HfOsAs in #189 by DFT-r2SCAN -> density of states at the Fermi level with spin-orbit coupling 0.54 per eV per atom
Sc6P2N in P21/c by DFT-r2SCAN -> ħω_p (intraband, unscreened) 1.56 eV, smallest eigenvalue of the unscreened plasma frequency tensor 1.26 eV, energy of the lowest-lying plasmon 15.96 eV, solar absorptance at zero transmittance 55 %, visible light transmittance of a 10 nm film 45 %, width of the energy range where the principal components of Re ε differ in sign 0.00 eV
SeF in #1 by r²SCAN+rVV10 -> calculated bandgap energy 1.68 eV
SmMoO₄F in #14 by DFT-HSE06 (remark: 4f levels left out) -> calculated minimum direct band gap 5.44 eV
YMnCoSi₂ in #119 by DFT-r2SCAN (remark: metallic, and in good metals electrons carry most of the heat) -> bulk-to-shear modulus ratio 1.66, longitudinal acoustic velocity 6.42 km/s, speed of sound (transverse waves) 3.71 km/s, Debye velocity 4.12 km/s, Debye temperature 493 K, κ_min 1.2 W m-1 K-1
MoMnRuAl in #216 by DFT-r2SCAN -> mean net atomic charge of Mo from Bader analysis 0.26 e, mean net atomic charge of Mn from Bader analysis 0.12 e, mean net atomic charge of Ru from Bader analysis -1.86 e, mean net atomic charge of Al from Bader analysis 1.49 e
YPdSn in #189 by DFT-r2SCAN (remark: metallic, and in good metals electrons carry most of the heat) -> κe (Wiedemann–Franz, 300 K) 25 W m-1 K-1, bulk-to-shear modulus ratio 2.10, longitudinal acoustic velocity 4.58 km/s, speed of sound (transverse waves) 2.47 km/s, Debye velocity 2.76 km/s, Debye temperature 294 K, κ_min 0.68 W m-1 K-1
SnSb3Se6 in P21/m, 121Sb Mössbauer spectrum by r²SCAN+rVV10 -> average Mössbauer isomer shift (IS) referenced to InSb -6.04 mm/s